DFT results

Compound & Space group & experiment & Method & Result \\
\hline
Ti3AlC & Pm-3m & - & r²SCAN & density 4.19 g/cm³; energy above competing phases -10 meV/atom; cohesive energy 5.72 eV/atom; states at Fermi level 0.53 per eV per atom \\
Zr2PtAl3 & P63/mmc & - & r²SCAN & density 7.39 g/cm³; energy above competing phases -20 meV/atom; cohesive energy 5.53 eV/atom; states at Fermi level 0.56 per eV per atom \\
Cr1 Fe1 Mg1 O4 & Imma & - & r2SCAN+U & density 4.39 g/cm³; energy above competing phases 21 meV/atom \\
As3 Ge3 Sc10 & P-62m & - & r²SCAN & density 4.69 g/cm³; energy above competing phases 3 meV/atom; cohesive energy 4.85 eV/atom; states at Fermi level 0.64 per eV per atom \\
Ba1 Bi2 O6 & P-31m & - & r²SCAN & density 6.88 g/cm³; energy above competing phases -10 meV/atom; cohesive energy 4.12 eV/atom \\
antifluorite silver telluride & - & density = 8 g/cm³ (β, cubic, X-ray); Ag2Te (P21/c): cohesive energy = 2.82 eV per atom (heats of formation) & r2SCAN+rVV10 & density 7.77 g/cm³; energy above competing phases 65 meV/atom; cohesive energy 2.96 eV/atom; states at Fermi level 0.00 per eV per atom \\
Mn3Ni7Ge2 & I4/mmm & - & r²SCAN & density 8.49 g/cm³; energy above competing phases 44 meV/atom; cohesive energy 4.41 eV/atom; states at Fermi level 0.56 per eV per atom \\
Mg1 Se1 Te1 Zn1 & R3m & - & r2SCAN+rVV10 & density 4.48 g/cm³; energy above competing phases 146 meV/atom; cohesive energy 3.03 eV/atom \\
Cd1 Pb3 Zr5 & P6$_{3}$/mcm & - & r²SCAN & density 9.66 g/cm³; energy above competing phases -10 meV/atom; cohesive energy 4.57 eV/atom; states at Fermi level 0.67 per eV per atom \\
Fe1 Pd2 Pt5 & P4/mmm & - & r²SCAN & density 17.35 g/cm³; energy above competing phases 9 meV/atom; cohesive energy 5.34 eV/atom; states at Fermi level 0.86 per eV per atom \\
K2BaBi3O9 & P-3m1 & - & r²SCAN & density 7.15 g/cm³; energy above competing phases 0 meV/atom; cohesive energy 3.92 eV/atom; states at Fermi level 0.05 per eV per atom \\
Ir2 O9 Sr3 & R-3c & - & r²SCAN & density 7.21 g/cm³; energy above competing phases 26 meV/atom; cohesive energy 5.09 eV/atom \\
Al3 Cu1 Nb2 & P4$_{3}$32 & - & r²SCAN & density 6.07 g/cm³; energy above competing phases -85 meV/atom; cohesive energy 5.09 eV/atom; states at Fermi level 0.12 per eV per atom \\
barium bismuth niobate (BaBi$_{2}$Nb$_{2}$O$_{9}$) & I4/mmm & - & r2SCAN+rVV10 & density 7.77 g/cm³; energy above competing phases 13 meV/atom; cohesive energy 5.84 eV/atom \\
ilmenite-type NaNbO3 & R-3 & NaNbO3 (lueshite, Pbcm): density = 4.44 g/cm³ & optB86b-vdW & density 4.23 g/cm³; energy above competing phases -46 meV/atom \\
As2 Sb4 Se3 & C2/m & - & r2SCAN+rVV10 & density 5.83 g/cm³; energy above competing phases 76 meV/atom; cohesive energy 2.91 eV/atom; states at Fermi level 0.04 per eV per atom \\